Simulation summary

Compound	Symmetry	Case	Method	Result	lab value
tetragonal Tl5Te3	I4/mcm	-	r2SCAN+rVV10, from the Fermi surface	average plasma frequency 2.29 eV	-
orthorhombic RbNaP3	Fmmm	-	r2SCAN	density ρ 2.46 g/cm³; energy above the convex hull of competing phases 45 meV atom⁻¹; cohesive energy (E_coh) 2.88 eV/atom	-
36H-SiC	P3m1	-	HSE06	calculated energy band gap 2.72 eV	SiC (6H, P63mc): band gap = 3.02 eV (0 K, indirect)
rhombohedral sodium azide	-	-	r2SCAN	net magnetization 0.00 μB/atom	-
Cs3GaWO6	P1	-	HSE06	calculated lowest direct bandgap 4.99 eV	-
orthorhombic NaSrPt	Pnma	-	PBEsol	mean atomic volume 25.1 Å³ per atom	-
rhombohedral Li2PdF	R-3m	-	r2SCAN	mean atomic volume 10.9 Å³ per atom	-
MgPt4In4	R-3m	wavelength: 633, thickness: 10	PBE, for the best-conducting or the mean polarisation	lowest plasmon energy for the most conductive or the average polarisation 11.36 eV	-